Computed values

Formula	Space group	Case	Theory	Typical distance from I to the nearest I [Å]	Typical distance from I to the nearest Ir [Å]	Typical distance from Ir to the nearest Ir [Å]
Ir	No. 225	iodine atoms randomly occupying iridium lattice sites, 2.9 per 100 lattice sites	PBEsol	4.55	2.71	2.68